First-principles data

r²SCAN+rVV10 predicts that a 2D Ga₂S₃ monolayer of the α-In₂Se₃ structure type (uniform polarization reversal at fixed lattice, starting with the fourfold metal below and sixfold above, s is the path length over all atoms) (remark: not checked against measurements) has an energy relative to the start at s = 0.3 Å of 8.0 meV per 5-atom cell, an energy relative to the start at s = 0.6 Å of 24.7 meV per 5-atom cell, an energy relative to the start at s = 0.89 Å of 49.5 meV per 5-atom cell, an energy relative to the start at s = 1.18 Å of 72.5 meV per 5-atom cell, an energy relative to the start at s = 1.46 Å of 87.0 meV per 5-atom cell and an energy relative to the start at s = 1.73 Å of 92.3 meV per 5-atom cell.